According to r2SCAN+rVV10, tetragonal InTe (I4/mcm) has a magnetic moment per atom of 0.00 μ_B/atom. At the r2SCAN+U+rVV10 level, Cl₂Ni₂O₃Te (P2₁/m, No. 11) shows a magnetic moment per atom of 0.00 μ_B/atom.